First-principles data

crystal  case  theory  remark  energy change on reactive adsorption of the gas-phase molecule (negative if exothermic) [eV]
PH3 adsorbed on bare Re(0001)  coverage 0.95 per nm², reacted: split into PH (on Re) and 2 × H (on Re), 2 P-H bonds opened  r2SCAN+rVV10  this method missed its lab check; other products may be lower  -3.81
HBr over fluorinated m-ZrO2(001) (7.5 F_br per nm²)  coverage 0.93 per nm², reacted: split into Br (on Zr) and H (on O), 1 Br-H bond opened  rev-vdW-DF2//r2SCAN+rVV10  not checked against measurements; other products may be lower  -1.09